Computed values

Au1 O2 Pd1 [P6<sub>3</sub>/mmc, #194] was studied in DFT (r2SCAN), where its mean interband ε″ (800–2500 nm) equals 18.

BaPt2Au4 [I4/mmm] was studied in DFT (r2SCAN), where its mean interband ε″ (800–2500 nm) equals 31.

Within DFT (r2SCAN), Ag1 Au5 Ca2 Pd2 [P4/mbm, #127] is found to have a mean interband ε″ (800–2500 nm) of 35.

Within DFT (r2SCAN), Zr2V3Si4 [P21/c] is found to have a mean interband ε″ (800–2500 nm) of 38.

Ag1 Au4 Ge1 [Amm2, #38] was studied in DFT (r2SCAN), where its mean interband ε″ (800–2500 nm) equals 59.

YAg2Al3 [P6/mmm] was studied in DFT (r2SCAN), where its mean interband ε″ (800–2500 nm) equals 23.

Within DFT (r2SCAN), Cu3 Ni4 Ti2 [P-3m1, #164] is found to have a mean interband ε″ (800–2500 nm) of 51.

Ge2 Ni1 Ti1 [P4/nmm, #129] was studied in DFT (r2SCAN), where its mean interband ε″ (800–2500 nm) equals 39.

Within DFT (r2SCAN), Ga2 Hf1 Pd4 Sc1 [P-6m2, #187] is found to have a mean interband ε″ (800–2500 nm) of 25.

B3 C4 Tm4 [P-1, #2] was studied in DFT (r2SCAN), where its mean interband ε″ (800–2500 nm) equals 8.0.

Within DFT (r2SCAN), Al2 Ti1 Zn1 [P4/mmm, #123] is found to have a mean interband ε″ (800–2500 nm) of 14.

Within DFT (r2SCAN), Al5 Ca1 Ni2 [Immm, #71] is found to have a mean interband ε″ (800–2500 nm) of 35.

Ge2 Ir1 Sr2 [C2/m, #12] was studied in DFT (r2SCAN), where its mean interband ε″ (800–2500 nm) equals 21.

Ba1 Mg3 Pb2 [C2/m, #12] was studied in DFT (r2SCAN), where its mean interband ε″ (800–2500 nm) equals 24.

Within DFT (r2SCAN), As1 N2 Si1 Ti4 [P-6m2, #187] is found to have a mean interband ε″ (800–2500 nm) of 39.

Cu1 Sr1 [P6<sub>3</sub>/mmc, #194] was studied in r²SCAN+rVV10, where its mean interband ε″ (800–2500 nm) equals 26.

Al1 Au4 Cu2 [I4/mmm, #139] was studied in DFT (r2SCAN), where its mean interband ε″ (800–2500 nm) equals 42.

Pt4 Rh1 Ru4 [I4/mmm, #139] was studied in DFT (r2SCAN), where its mean interband ε″ (800–2500 nm) equals 126.

Within DFT (r2SCAN), Fe1 Ge2 Sc6 [P-62m, #189] is found to have a mean interband ε″ (800–2500 nm) of 35.

Within DFT (r2SCAN), Au1 La2 Ni3 Sb4 [P-4m2, #115] is found to have a mean interband ε″ (800–2500 nm) of 33.

Within DFT (r2SCAN), Ga9 Ni2 Y3 [Immm, #71] is found to have a mean interband ε″ (800–2500 nm) of 34.

Al2 Sc4 Y1 [R-3m, #166] was studied in DFT (r2SCAN), where its mean interband ε″ (800–2500 nm) equals 34.

La8 S3 Se4 Si1 [R-3m, #166] was studied in r²SCAN+rVV10, where its mean interband ε″ (800–2500 nm) equals 12.

Nb2 Ni3 Zn1 [Fmmm, #69] was studied in DFT (r2SCAN), where its mean interband ε″ (800–2500 nm) equals 37.

Ba2 Mg1 Pt3 Sb4 [P-4m2, #115] was studied in r²SCAN+rVV10, where its mean interband ε″ (800–2500 nm) equals 24.

Within DFT (r2SCAN), Au1 Pd9 Zr2 [P4/mmm, #123] is found to have a mean interband ε″ (800–2500 nm) of 24.

Within DFT (r2SCAN), As3 Nb5 [Pnma, #62] is found to have a mean interband ε″ (800–2500 nm) of 50.

Within DFT (r2SCAN), Hf1 Ti3 Zn2 [P4mm, #99] is found to have a mean interband ε″ (800–2500 nm) of 24.

Zr3Cu4Ga4 [Immm] was studied in DFT (r2SCAN), where its mean interband ε″ (800–2500 nm) equals 37.

C2 Ca1 Cr1 Fe1 [I-4m2, #119] was studied in DFT (r2SCAN), where its mean interband ε″ (800–2500 nm) equals 18.

Within DFT (r2SCAN), Y4CTe2S [P2/m] is found to have a mean interband ε″ (800–2500 nm) of 9.6.

Within DFT (r2SCAN), Nb1 Pd9 Sn2 [P4/mmm, #123] is found to have a mean interband ε″ (800–2500 nm) of 48.